First-principles data

We ran PBEsol on a (10-11) slab of AlGaFe3 (R-3m) (16.7 Å film) and found that its ⟨dNN⟩ is 2.422 Å, its height difference between the highest and lowest nuclei in the film is 15.60 Å and its shortest nearest-neighbor distance is 2.306 Å.
We ran PBEsol on Al7RhRu6 (P4/mmm) and found that its density of states N(E) averaged over approximately EF ± 0.4 eV is 0.690 states/eV per atom.
When a (001) slab of Au3O4 (P2_1/c) (8.1 Å film) is calculated with HSEsol (remark: doubtful: it includes the strain energy of another functional's geometry), the surface energy per unit area is 1.4 J/m².
We ran r2SCAN on Ga4YLaCa2Si3Ge (Cm) and found that its mean interatomic distance between silicon and its 3 nearest neighbouring atoms is 2.416 Å and its mean interatomic distance between germanium and its 3 nearest neighbouring atoms is 2.467 Å.
When Ga2AlS3 (Cm) is calculated with r2SCAN (remark: doubtful: it includes the strain energy of another functional's geometry), the E_form is -0.9 eV atom⁻¹.
We ran HSE06 on NiCa2 (Cmcm) (remark: doubtful: it includes the strain energy of another functional's geometry) and found that its E_form is 0.0 eV atom⁻¹.
When V_S× (site 4 of 6) in HgCd4MgS6 (Cm) (36-atom cell) is calculated with TASK, the calculated largest gap near EF is 2.816 eV and the calculated E_LUMO − E_HOMO is 2.816 eV.
When the (100) surface of ScPdCu (Cmcm) (8.5 Å film) is calculated with r2SCAN, the work function Φ is 4.1 eV.
We ran MACE-MPA-0 (machine-learned potential) on a (001) slab of GaAg6Au5 (Immm) (6.0 Å film) and found that its surface energy per unit area is 0.8 J/m².
We ran HSE06 on Te_Se× (site 4 of 4) in ordered Mg0.4Zn0.6Se0.8Te0.2 (R3m) (40-atom cell, from the pure elements) (remark: doubtful: it includes the strain energy of another functional's geometry) and found that its defect formation enthalpy ΔHf is 1.0 eV.
When Li substituting for Pd (5-fold site) in Ca2RhPd3Ge4 (P-4m2) (16.7% Li) is calculated with PBEsol, the density of states N(E) averaged over approximately EF ± 0.4 eV is 0.440 states/eV per atom.
When Rh_Co in In9Co2Ca (P6/mmm) (1 in 6) is calculated with PET-OMat-S (machine-learned potential), the energy of substitution is -1.1 eV.
We ran LDA on SnTlCl3 (P-1) and found that its calculated largest gap near EF is 2.465 eV and its calculated E_LUMO − E_HOMO is 2.465 eV.
We ran HSE06 on MnZrBa2O6 (Fm-3m) (remark: not the ground state) and found that its E_form is -2.8 eV atom⁻¹.
When ordered LiHf0.75Ti0.25RhPb (P-43m) is calculated with HSE06, the calculated energy band gap is 1.6 eV.
We ran r2SCAN on the (110) surface of CoCuInBi (Pmc21) (9.7 Å film) and found that its work function Φ is 4.2 eV.
We ran HSE06 on a (11-20) slab of ordered Mg0.5Cd0.5S0.75Te0.25 (R3m) (8.4 Å film) and found that its ⟨dNN⟩ is 2.475 Å, its height difference between the highest and lowest nuclei in the film is 7.408 Å and its shortest nearest-neighbor distance is 2.377 Å.
When a (100) slab of ZnRh2Nb (I4/mmm) (8.1 Å film) is calculated with optB88-vdW, the density of states N(E) averaged over approximately EF ± 0.2 eV is 0.872 states/eV per atom.
We ran PBEsol on a (100) slab of NiPt3La3 (Imm2) (10.1 Å film) and found that its surface energy per unit area is 1.2 J/m².
When Ar_i× in TiAg3F7 (R3m) (33-atom cell, from the pure elements) is calculated with r2SCAN, the defect formation enthalpy ΔHf is 1.3 eV.
When Si_O (4-fold site) in tetragonal TiSrO3 (I4/mcm) (1 in 24) is calculated with HSE06, the energy of substitution is 10.7 eV.
When V_Sn× in Sn2RhHf6 (P-62m) (27-atom cell, from the pure elements) is calculated with PET-OMat-S (machine-learned potential), the defect formation enthalpy ΔHf is 3.0 eV.
We ran PBEsol on Cu_i× in CuRb2Br3 (Pnma) (48-atom cell) (remark: doubtful: the moment doesn't fit the electron count, so bands are partly filled on this k-mesh) and found that its total spin moment ms of the cell is 0.607 Bohr magnetons and its maximum local spin moment is 0.113 Bohr magnetons.
When a (10-10) film of BaO (about 8 Å thick, with Ca for the outermost Ba) is calculated with SCAN+rVV10, the CBM depth below vacuum is 1.9 eV.
We ran MACE-MPA-0+D3(BJ) (machine-learned potential) on a (11-20) slab of IrCdRbCl6 (P312) (13.0 Å film) and found that its surface energy per unit area is 0.4 J/m².
When Se_S in InTi2S (R3m) (1 in 7) is calculated with BLYP, the density of states N(E) averaged over approximately EF ± 0.4 eV is 0.809 states/eV per atom.
We ran LDA on C_i× in Nb3Hf5CN7 (Pm) (32-atom cell) and found that its density of states N(E) averaged over approximately EF ± 0.4 eV is 0.325 states/eV per atom.
When Bi4Y5Te (I4/m) is calculated with PBEsol, the second-order elastic constant C33 is 155.2 GPa, the second-order elastic constant C44 is 21.39 GPa, the Voigt-Reuss-Hill Poisson ratio ν_VRH is 0.261, the speed of sound (longitudinal, polycrystalline) is 3.720 km/s, the transverse elastic wave velocity in the polycrystal is 2.117 km/s and the Debye characteristic temperature from elastic data is 225.7 K.
When a neutral As vacancy (8-fold site) in CsZn4As3 (P4/mmm) (32-atom cell, from the pure elements) is calculated with PBEsol, the defect formation enthalpy ΔHf is 1.4 eV.
We ran r2SCAN on Ba_Ca in Zr2CaTeO8 (Cmmm) (1 in 4) and found that its unit-cell parameter a is 6.759 Å, its b is 6.978 Å, its c-axis lattice parameter is 6.680 Å, its mean dopant–neighbour distance over the 6 closest atoms is 2.483 Å and its lattice volume change on a per-atom basis is 2.436 %.
We ran rMS-RPBEl on Pt3TeSSe4 (P3) and found that its density of states N(E) averaged over approximately EF ± 0.4 eV is 0.241 states/eV per atom.
When V_Sr× in ordered RbSr0.5Ca0.5As (P-4m2) (24-atom cell) is calculated with r2SCAN, the average outward displacement of the defect's nearest neighbors is 0.053 Å and the largest displacement of a host atom is 0.244 Å.